Calculated properties

A thin (100)-oriented layer of Rb2CdF2Cl2 (about 9 Å thick (on the ordered crystal's own axes), with Zn for the outermost Cd) was studied in HSE06, where its theoretical minimum vertical band gap equals 5.354 eV.
Within r2SCAN+SOC, a (010)-oriented ScCuSnSe2Te surface [#63] (13.4 Å film) (remark: doubtful: the gap is so narrow that the bands may be crossed or inverted) is found to have a theoretical band gap Eg of 0.12 eV.
O on the N site (O_N) (next to 4 Sc and 2 Ti) in Sc2Ti2N3 [#2] (1 in 15) was studied in r2SCAN+D3(BJ)-ATM, where its electronic DOS in a window of about ±0.4 eV centered on the Fermi energy equals 0.395 states/eV per atom.
SrCa3Rh [#166] was studied in r2SCAN, where its electronic DOS in a window of about ±0.4 eV centered on the Fermi energy equals 0.724 states/eV per atom.
Within PET-OMat-S (machine-learned potential), Cu3Si2 [R-3m] is found to have a mean atomic volume of 12.6 Å^3/atom.
Within PBEsol, SrCuFe2F8 [Cmmm] is found to have a density of 4.268 g cm⁻³, a ⟨dNN⟩ of 2.035 Å, a lattice constant a of 7.074 Å, a b of 7.258 Å, a unit cell dimension c of 6.288 Å and an average distance d_avg from Fe to the 6 nearest atoms of 2.031 Å.
a (10-10)-oriented ScPd6Sn2 surface [#189] (12.9 Å film) was studied in r2SCAN+SOC, where its work function equals 4.67 eV.
A neutral Al-on-S antisite defect (Al_S) in Zr3AlS [#63] (30-atom cell) was studied in HSE06, where its electronic DOS in a window of about ±0.4 eV centered on the Fermi energy equals 0.505 states/eV per atom.
a (001)-oriented Y2NiF8 surface [#12] (8.6 Å film) was studied in HSEsol, where its EA equals 1.83 eV.
Within r2SCAN+D4, P on the S site (P_S) in Zn4S2SeTe [#115] (1 in 8) is found to have a theoretical widest DOS gap near the Fermi level EF of 1.507 eV and a theoretical HOMO-LUMO gap of 0.000 eV.
W2GeSi3 [#11] was studied in PBEsol, where its electronic DOS in a window of about ±0.4 eV centered on the Fermi energy equals 0.163 states/eV per atom, its arithmetic mean of the Voigt and Reuss shear moduli equals 186.0 GPa, its VRH-averaged elastic modulus E equals 435.9 GPa, its Poisson's ratio (Hill) equals 0.172, its longitudinal wave velocity of the polycrystalline aggregate equals 6.666 km s⁻¹ and its aggregate shear-wave velocity VS equals 4.196 km s⁻¹.
Ni5PdC2 [C2] was studied in HSE06, where its theoretical band gap Eg equals 0.00 eV.